Relaxed structures from a DFT study of SiHCl3 adsorbed on Si-terminated TaSi2(10-12) precovered with 7.9 Br per nm²

They can include metastable forms and reference structures, such as a clean host or a free molecule. Learned potentials proposed many of the starting structures, and made any amorphous part.

A slab (Br12Cl3HSi61Ta27), relaxed in rev-vdW-DF2 with the first 45 atoms held:
104
Lattice="14.3049 0 0 -4.6427 10.6756 0 0 0 27.5" pbc="T T F"
Si 10.787 1.638 6
Si 6.519 2.264 6.038
Si -0.298 5.197 6
Si 9.74 5.822 6.038
Si 2.923 8.755 6
Si -1.344 9.381 6.038
Si 13.721 0.529 6.488
Si 2.636 4.087 6.488
Si 5.857 7.646 6.488
Ta 8.317 0.564 6.88
Si 4.068 1.101 6.86
Ta 11.538 4.123 6.88
Si 7.289 4.66 6.86
Ta 0.454 7.681 6.88
Si 10.509 8.218 6.86
Ta 0.257 3.004 7.31
Ta 3.478 6.563 7.31
Ta 6.698 10.121 7.31
Ta 1.67 0.107 7.74
Ta 4.891 3.665 7.74
Ta 8.112 7.224 7.74
Si 9.069 3.049 7.759
Si -2.015 6.607 7.759
Si 1.205 10.166 7.759
Si 12.182 1.921 8.132
Si 1.098 5.48 8.132
Si 4.319 9.038 8.132
Si 6.761 2.045 8.581
Si 2.493 2.671 8.62
Si 9.981 5.604 8.581
Si 5.714 6.229 8.62
Si -1.103 9.162 8.581
Si 8.935 9.788 8.62
Si 9.695 0.936 9.069
Si -1.389 4.494 9.069
Si 1.831 8.053 9.069
Si 0.042 1.508 9.442
Si 3.263 5.067 9.442
Si 6.483 8.625 9.442
Ta 4.291 0.971 9.461
Ta 7.512 4.53 9.461
Ta 10.733 8.088 9.461
Ta 10.536 3.411 9.891
Ta -0.548 6.97 9.891
Ta 2.672 10.528 9.891
Ta 11.949 0.525 10.276
Si 5.06 3.455 10.317
Ta 0.854 4.089 10.313
Si 8.26 6.986 10.312
Ta 4.101 7.622 10.342
Si -2.769 10.6 10.34
Si 8.19 2.327 10.704
Si 11.334 5.859 10.66
Si 0.285 9.43 10.704
Si 2.702 2.441 11.128
Si 4.938 10.225 11.133
Si 12.802 3.109 11.159
Si 1.73 6.698 11.215
Si 9.128 9.573 11.193
Si 5.89 5.992 11.314
Si 5.696 1.335 11.715
Si -2.185 8.533 11.737
Si 8.875 4.907 11.822
Ta 6.766 8.555 11.946
Ta 0.276 1.45 12.026
Ta 3.493 4.899 11.984
Si -0.895 5.44 12.026
Si 2.448 8.999 12.063
Si 10.392 1.923 12.182
Ta 9.783 7.364 12.34
Ta 6.557 3.728 12.432
Ta 3.287 0.28 12.578
Ta 7.993 0.803 12.799
Ta 11.151 4.446 12.834
Si 12.222 0.308 12.855
Ta 0.054 7.944 12.893
Si 1.146 5.146 12.99
Si 4.475 8.122 12.973
Si -3.744 9.921 13.124
Si 4.178 2.719 13.195
Si 7.437 6.353 13.261
Si 0.995 10.271 13.487
Si -2.225 6.764 13.561
Si 12.78 2.563 13.719
Si 1.782 2.934 13.74
Si 8.879 3.127 13.721
Si 5.461 10.21 13.842
Br 3.921 6.287 14.346
Br 9.705 8.63 14.851
Br 5.596 3.344 15.009
Br -1.66 10.553 15.2
Br 6.937 0.22 15.287
Br 0.66 7.502 15.336
Br 11.6 5.401 15.437
Br 7.376 6.297 15.542
Br 12.899 1.996 15.924
Br 9.061 3.016 16.003
Br 1.936 3.301 15.988
Br 5.798 9.754 16.041
H 9.591 7.014 17.85
Cl -2.027 8.052 18.111
Cl 9.486 9.869 18.313
Si 10.307 8.025 18.656
Cl 10.145 7.563 20.638

A slab (Br12Cl3HSi61Ta27), relaxed in rev-vdW-DF2 with the first 45 atoms held:
104
Lattice="14.3049 0 0 -4.6427 10.6756 0 0 0 27.5" pbc="T T F"
Si 10.787 1.638 6
Si 6.519 2.264 6.038
Si -0.298 5.197 6
Si 9.74 5.822 6.038
Si 2.923 8.755 6
Si -1.344 9.381 6.038
Si 13.721 0.529 6.488
Si 2.636 4.087 6.488
Si 5.857 7.646 6.488
Ta 8.317 0.564 6.88
Si 4.068 1.101 6.86
Ta 11.538 4.123 6.88
Si 7.289 4.66 6.86
Ta 0.454 7.681 6.88
Si 10.509 8.218 6.86
Ta 0.257 3.004 7.31
Ta 3.478 6.563 7.31
Ta 6.698 10.121 7.31
Ta 1.67 0.107 7.74
Ta 4.891 3.665 7.74
Ta 8.112 7.224 7.74
Si 9.069 3.049 7.759
Si -2.015 6.607 7.759
Si 1.205 10.166 7.759
Si 12.182 1.921 8.132
Si 1.098 5.48 8.132
Si 4.319 9.038 8.132
Si 6.761 2.045 8.581
Si 2.493 2.671 8.62
Si 9.981 5.604 8.581
Si 5.714 6.229 8.62
Si -1.103 9.162 8.581
Si 8.935 9.788 8.62
Si 9.695 0.936 9.069
Si -1.389 4.494 9.069
Si 1.831 8.053 9.069
Si 0.042 1.508 9.442
Si 3.263 5.067 9.442
Si 6.483 8.625 9.442
Ta 4.291 0.971 9.461
Ta 7.512 4.53 9.461
Ta 10.733 8.088 9.461
Ta 10.536 3.411 9.891
Ta -0.548 6.97 9.891
Ta 2.672 10.528 9.891
Ta 11.95 0.519 10.272
Si 5.045 3.454 10.305
Ta 0.853 4.089 10.312
Si 8.261 7 10.316
Ta 4.098 7.62 10.336
Si -2.771 10.573 10.347
Si 8.182 2.313 10.694
Si 11.332 5.882 10.674
Si 0.272 9.432 10.7
Si 2.689 2.428 11.133
Si 4.938 10.211 11.127
Si 12.805 3.108 11.157
Si 1.727 6.677 11.201
Si 9.14 9.566 11.201
Si 5.881 6.007 11.308
Si 5.696 1.335 11.705
Si 8.859 4.909 11.748
Si -2.206 8.462 11.83
Ta 6.766 8.55 11.944
Ta 0.271 1.444 12.032
Ta 3.485 4.883 11.985
Si 2.446 8.988 12.044
Si 10.409 1.888 12.136
Si -0.921 5.463 12.062
Ta 6.507 3.748 12.42
Ta 9.749 7.347 12.39
Ta 3.3 0.247 12.555
Ta 7.994 0.773 12.803
Ta 11.104 4.387 12.788
Si 12.232 0.34 12.851
Ta 0.085 7.94 12.862
Si 1.129 5.149 12.997
Si 4.475 8.148 12.981
Si 4.159 2.69 13.198
Si -3.747 9.928 13.154
Si 7.4 6.332 13.278
Si 8.784 3.111 13.492
Si 1 10.28 13.469
Si 12.84 2.661 13.73
Si 1.759 2.944 13.744
Si -2.285 6.649 13.731
Si 5.487 10.234 13.843
Br 3.949 6.26 14.311
Br 9.488 8.717 14.82
Br 5.603 3.353 15.017
Br 0.903 7.543 15.229
Br -1.728 10.414 15.159
Br 6.947 0.236 15.288
Br 9.931 4.01 15.274
Br 7.242 6.374 15.567
Br 12.917 2.046 15.935
Br 1.965 3.247 16
Br -2.261 6.617 16.019
Br 5.799 9.854 16.061
H 0.621 0.045 17.092
Cl 8.902 8.605 18.508
Si -4.067 10.159 18.453
Cl -2.211 9.474 18.975
Cl -0.023 0.935 19.763

A slab (Br12Cl3HSi61Ta27), relaxed in rev-vdW-DF2 with the first 45 atoms held:
104
Lattice="14.3049 0 0 -4.6427 10.6756 0 0 0 27.5" pbc="T T F"
Si 10.787 1.638 6
Si 6.519 2.264 6.038
Si -0.298 5.197 6
Si 9.74 5.822 6.038
Si 2.923 8.755 6
Si -1.344 9.381 6.038
Si 13.721 0.529 6.488
Si 2.636 4.087 6.488
Si 5.857 7.646 6.488
Ta 8.317 0.564 6.88
Si 4.068 1.101 6.86
Ta 11.538 4.123 6.88
Si 7.289 4.66 6.86
Ta 0.454 7.681 6.88
Si 10.509 8.218 6.86
Ta 0.257 3.004 7.31
Ta 3.478 6.563 7.31
Ta 6.698 10.121 7.31
Ta 1.67 0.107 7.74
Ta 4.891 3.665 7.74
Ta 8.112 7.224 7.74
Si 9.069 3.049 7.759
Si -2.015 6.607 7.759
Si 1.205 10.166 7.759
Si 12.182 1.921 8.132
Si 1.098 5.48 8.132
Si 4.319 9.038 8.132
Si 6.761 2.045 8.581
Si 2.493 2.671 8.62
Si 9.981 5.604 8.581
Si 5.714 6.229 8.62
Si -1.103 9.162 8.581
Si 8.935 9.788 8.62
Si 9.695 0.936 9.069
Si -1.389 4.494 9.069
Si 1.831 8.053 9.069
Si 0.042 1.508 9.442
Si 3.263 5.067 9.442
Si 6.483 8.625 9.442
Ta 4.291 0.971 9.461
Ta 7.512 4.53 9.461
Ta 10.733 8.088 9.461
Ta 10.536 3.411 9.891
Ta -0.548 6.97 9.891
Ta 2.672 10.528 9.891
Ta 11.964 0.504 10.342
Si 5.094 3.483 10.341
Ta 0.865 4.083 10.276
Si 8.28 7.014 10.316
Ta 4.074 7.647 10.312
Si -2.824 10.545 10.313
Si 8.148 2.313 10.704
Si 11.411 5.886 10.702
Si 0.25 9.418 10.66
Si 12.802 3.107 11.132
Si 5.923 6 11.128
Si 2.687 2.457 11.194
Si 1.718 6.667 11.16
Si 4.95 10.256 11.215
Si 9.111 9.55 11.314
Si 5.677 1.417 11.739
Si 8.917 4.893 11.712
Si -2.209 8.467 11.825
Ta 0.324 1.438 11.946
Ta 3.497 5.008 12.027
Ta 6.714 8.457 11.984
Si 2.327 8.998 12.026
Si 10.311 1.881 12.063
Si -0.692 5.482 12.18
Ta 3.341 0.247 12.343
Ta 9.778 7.286 12.429
Ta 6.507 3.838 12.577
Ta 11.212 4.363 12.796
Ta 0.069 8.004 12.834
Ta 7.918 0.827 12.893
Si 1.136 3.867 12.855
Si 12.338 1.001 12.972
Si 4.368 8.701 12.989
Si 4.116 2.803 13.129
Si 7.401 6.275 13.196
Si -3.648 9.912 13.263
Si 8.858 3.156 13.485
Si 0.997 10.321 13.561
Si 1.696 6.12 13.722
Si 5.008 6.49 13.74
Si -2.204 6.683 13.716
Si -0.984 3.092 13.84
Br 7.141 9.844 14.347
Br 3.266 1.515 14.864
Br 8.828 6.909 15.006
Br 6.197 3.414 15.198
Br 8.522 0.383 15.333
Br 10.163 3.777 15.285
Br 0.519 8.969 15.442
Br -3.706 9.85 15.539
Br 1.818 5.549 15.925
Br -0.665 2.635 16.04
Br -2.017 6.571 15.992
Br 5.156 6.87 15.991
H 7.581 5.218 17.264
Cl 8.334 2.742 18.559
Si 8.102 4.775 18.569
Cl 9.918 5.658 18.907
Cl 6.791 5.31 20.043

A slab (Br12Cl3HSi61Ta27), relaxed in rev-vdW-DF2 with the first 45 atoms held:
104
Lattice="14.3049 0 0 -4.6427 10.6756 0 0 0 27.5" pbc="T T F"
Si 10.787 1.638 6
Si 6.519 2.264 6.038
Si -0.298 5.197 6
Si 9.74 5.822 6.038
Si 2.923 8.755 6
Si -1.344 9.381 6.038
Si 13.721 0.529 6.488
Si 2.636 4.087 6.488
Si 5.857 7.646 6.488
Ta 8.317 0.564 6.88
Si 4.068 1.101 6.86
Ta 11.538 4.123 6.88
Si 7.289 4.66 6.86
Ta 0.454 7.681 6.88
Si 10.509 8.218 6.86
Ta 0.257 3.004 7.31
Ta 3.478 6.563 7.31
Ta 6.698 10.121 7.31
Ta 1.67 0.107 7.74
Ta 4.891 3.665 7.74
Ta 8.112 7.224 7.74
Si 9.069 3.049 7.759
Si -2.015 6.607 7.759
Si 1.205 10.166 7.759
Si 12.182 1.921 8.132
Si 1.098 5.48 8.132
Si 4.319 9.038 8.132
Si 6.761 2.045 8.581
Si 2.493 2.671 8.62
Si 9.981 5.604 8.581
Si 5.714 6.229 8.62
Si -1.103 9.162 8.581
Si 8.935 9.788 8.62
Si 9.695 0.936 9.069
Si -1.389 4.494 9.069
Si 1.831 8.053 9.069
Si 0.042 1.508 9.442
Si 3.263 5.067 9.442
Si 6.483 8.625 9.442
Ta 4.291 0.971 9.461
Ta 7.512 4.53 9.461
Ta 10.733 8.088 9.461
Ta 10.536 3.411 9.891
Ta -0.548 6.97 9.891
Ta 2.672 10.528 9.891
Ta 11.95 0.518 10.272
Si 5.045 3.454 10.305
Ta 0.852 4.09 10.313
Si 8.262 7 10.317
Ta 4.098 7.62 10.335
Si -2.772 10.573 10.348
Si 8.183 2.314 10.692
Si 11.33 5.883 10.676
Si 0.271 9.431 10.699
Si 2.689 2.428 11.132
Si 4.939 10.209 11.125
Si 12.805 3.107 11.158
Si 1.729 6.679 11.198
Si 9.141 9.566 11.205
Si 5.881 6.006 11.307
Si 5.694 1.336 11.702
Si 8.86 4.908 11.75
Si -2.209 8.465 11.833
Ta 6.766 8.549 11.946
Ta 0.271 1.442 12.031
Ta 3.485 4.883 11.984
Si 2.444 8.988 12.044
Si 10.408 1.887 12.135
Si -0.921 5.462 12.06
Ta 6.508 3.748 12.42
Ta 9.748 7.346 12.395
Ta 3.296 0.25 12.557
Ta 7.991 0.774 12.797
Ta 11.106 4.383 12.791
Si 12.23 0.34 12.851
Ta 0.084 7.939 12.861
Si 1.131 5.159 12.994
Si 4.472 8.144 12.98
Si 4.16 2.691 13.199
Si -3.747 9.931 13.169
Si 7.4 6.33 13.28
Si 8.785 3.108 13.492
Si 0.993 10.281 13.465
Si 12.844 2.655 13.735
Si 1.759 2.952 13.735
Si -2.284 6.649 13.73
Si 5.481 10.233 13.839
Br 3.946 6.26 14.313
Br 9.481 8.72 14.831
Br 5.606 3.35 15.012
Br 0.901 7.566 15.235
Br -1.77 10.425 15.163
Br 6.947 0.237 15.268
Br 9.94 3.998 15.276
Br 7.24 6.361 15.572
Br 12.945 2.001 15.929
Br 1.966 3.284 15.99
Br -2.252 6.602 16.02
Br 5.762 9.853 16.063
Cl 7.897 2.432 18.149
Cl 4.698 1.478 18.222
Cl 2.472 9.941 18.853
Si 6.535 1.213 19.077
H 6.475 1.552 20.511

A slab (Br12Cl3HSi61Ta27), relaxed in rev-vdW-DF2 with the first 45 atoms held:
104
Lattice="14.3049 0 0 -4.6427 10.6756 0 0 0 27.5" pbc="T T F"
Si 10.787 1.638 6
Si 6.519 2.264 6.038
Si -0.298 5.197 6
Si 9.74 5.822 6.038
Si 2.923 8.755 6
Si -1.344 9.381 6.038
Si 13.721 0.529 6.488
Si 2.636 4.087 6.488
Si 5.857 7.646 6.488
Ta 8.317 0.564 6.88
Si 4.068 1.101 6.86
Ta 11.538 4.123 6.88
Si 7.289 4.66 6.86
Ta 0.454 7.681 6.88
Si 10.509 8.218 6.86
Ta 0.257 3.004 7.31
Ta 3.478 6.563 7.31
Ta 6.698 10.121 7.31
Ta 1.67 0.107 7.74
Ta 4.891 3.665 7.74
Ta 8.112 7.224 7.74
Si 9.069 3.049 7.759
Si -2.015 6.607 7.759
Si 1.205 10.166 7.759
Si 12.182 1.921 8.132
Si 1.098 5.48 8.132
Si 4.319 9.038 8.132
Si 6.761 2.045 8.581
Si 2.493 2.671 8.62
Si 9.981 5.604 8.581
Si 5.714 6.229 8.62
Si -1.103 9.162 8.581
Si 8.935 9.788 8.62
Si 9.695 0.936 9.069
Si -1.389 4.494 9.069
Si 1.831 8.053 9.069
Si 0.042 1.508 9.442
Si 3.263 5.067 9.442
Si 6.483 8.625 9.442
Ta 4.291 0.971 9.461
Ta 7.512 4.53 9.461
Ta 10.733 8.088 9.461
Ta 10.536 3.411 9.891
Ta -0.548 6.97 9.891
Ta 2.672 10.528 9.891
Ta 11.95 0.518 10.273
Si 5.045 3.454 10.303
Ta 0.852 4.09 10.313
Si 8.262 7 10.317
Ta 4.098 7.62 10.336
Si -2.77 10.573 10.348
Si 8.183 2.313 10.692
Si 11.33 5.882 10.676
Si 0.271 9.432 10.7
Si 2.686 2.427 11.131
Si 4.938 10.21 11.126
Si 12.805 3.107 11.159
Si 1.728 6.68 11.198
Si 9.14 9.565 11.203
Si 5.882 6.008 11.308
Si 5.695 1.334 11.704
Si 8.86 4.909 11.75
Si -2.207 8.463 11.835
Ta 6.766 8.549 11.946
Ta 0.272 1.444 12.03
Ta 3.485 4.885 11.982
Si 2.446 8.989 12.046
Si 10.409 1.888 12.135
Si -0.921 5.462 12.06
Ta 6.51 3.748 12.414
Ta 9.749 7.347 12.393
Ta 3.295 0.249 12.564
Ta 7.992 0.774 12.801
Ta 11.106 4.384 12.791
Si 12.232 0.339 12.852
Ta 0.086 7.939 12.862
Si 1.13 5.16 12.995
Si 4.474 8.14 12.98
Si 4.155 2.692 13.187
Si -3.751 9.929 13.158
Si 7.403 6.333 13.28
Si 8.786 3.109 13.493
Si 0.996 10.28 13.471
Si 12.844 2.656 13.735
Si 1.758 2.958 13.74
Si -2.283 6.647 13.73
Si 5.482 10.231 13.84
Br 3.947 6.259 14.314
Br 9.502 8.724 14.834
Br 5.606 3.363 14.993
Br 0.905 7.557 15.232
Br -1.735 10.455 15.179
Br 6.94 0.245 15.285
Br 9.938 3.997 15.277
Br 7.244 6.358 15.569
Br 12.954 2.008 15.928
Br 1.979 3.294 15.992
Br -2.248 6.599 16.018
Br 5.775 9.848 16.061
H 4.864 1.834 17.73
Cl 7.619 2.625 18.166
Cl 4.969 4.635 18.471
Si 5.626 2.706 18.647
Cl 5.375 2.07 20.57

A slab (Br12Cl3HSi61Ta27), relaxed in rev-vdW-DF2 with the first 45 atoms held:
104
Lattice="14.3049 0 0 -4.6427 10.6756 0 0 0 27.5" pbc="T T F"
Si 10.787 1.638 6
Si 6.519 2.264 6.038
Si -0.298 5.197 6
Si 9.74 5.822 6.038
Si 2.923 8.755 6
Si -1.344 9.381 6.038
Si 13.721 0.529 6.488
Si 2.636 4.087 6.488
Si 5.857 7.646 6.488
Ta 8.317 0.564 6.88
Si 4.068 1.101 6.86
Ta 11.538 4.123 6.88
Si 7.289 4.66 6.86
Ta 0.454 7.681 6.88
Si 10.509 8.218 6.86
Ta 0.257 3.004 7.31
Ta 3.478 6.563 7.31
Ta 6.698 10.121 7.31
Ta 1.67 0.107 7.74
Ta 4.891 3.665 7.74
Ta 8.112 7.224 7.74
Si 9.069 3.049 7.759
Si -2.015 6.607 7.759
Si 1.205 10.166 7.759
Si 12.182 1.921 8.132
Si 1.098 5.48 8.132
Si 4.319 9.038 8.132
Si 6.761 2.045 8.581
Si 2.493 2.671 8.62
Si 9.981 5.604 8.581
Si 5.714 6.229 8.62
Si -1.103 9.162 8.581
Si 8.935 9.788 8.62
Si 9.695 0.936 9.069
Si -1.389 4.494 9.069
Si 1.831 8.053 9.069
Si 0.042 1.508 9.442
Si 3.263 5.067 9.442
Si 6.483 8.625 9.442
Ta 4.291 0.971 9.461
Ta 7.512 4.53 9.461
Ta 10.733 8.088 9.461
Ta 10.536 3.411 9.891
Ta -0.548 6.97 9.891
Ta 2.672 10.528 9.891
Ta 11.961 0.516 10.302
Si 5.052 3.46 10.299
Si 8.258 7.007 10.32
Ta 4.091 7.621 10.329
Si -2.788 10.562 10.335
Ta 0.86 4.096 10.386
Si 8.178 2.316 10.693
Si 11.331 5.876 10.685
Si 0.277 9.432 10.689
Si 2.746 2.423 11.091
Si 4.925 10.231 11.142
Si 1.724 6.68 11.184
Si 9.15 9.55 11.217
Si 12.779 3.079 11.327
Si 5.886 6.02 11.284
Si 5.7 1.347 11.685
Si 8.854 4.903 11.739
Si -2.21 8.47 11.801
Ta 3.501 4.905 11.943
Ta 6.747 8.571 11.949
Ta 0.297 1.371 11.991
Si -0.908 5.48 12.032
Si 2.438 8.997 12.046
Si 10.399 1.968 12.142
Ta 6.483 3.763 12.406
Ta 9.742 7.329 12.405
Ta 3.336 0.241 12.478
Ta 7.96 0.786 12.809
Si 12.033 0.412 12.941
Ta 11.081 4.468 12.865
Ta 0.075 7.95 12.857
Si 4.447 8.095 12.944
Si 1.15 5.343 13.112
Si 4.129 2.687 13.232
Si -3.686 9.925 13.205
Si 1.763 3.136 13.307
Si 7.361 6.347 13.269
Si 8.738 3.107 13.491
Si 0.99 10.288 13.457
Si -2.297 6.756 13.729
Si 5.362 10.166 13.87
Si 13.608 1.598 14.289
Br 3.898 6.259 14.302
Br 9.332 8.681 14.749
Br -1.52 3.699 14.901
Br 5.571 3.394 15.042
Br -1.918 10.382 15.074
Br 6.889 0.255 15.299
Br 9.612 4.198 15.303
Br 0.841 7.589 15.276
Br 7.054 6.492 15.555
Br -2.386 6.825 16.047
Br 5.706 9.908 16.111
Br -0.394 0.959 16.428
Cl 2.237 3.888 16.814
Cl 3.582 6.737 17.949
Si 2.301 5.205 18.388
Cl 0.426 5.933 18.727
H 2.784 4.489 19.584
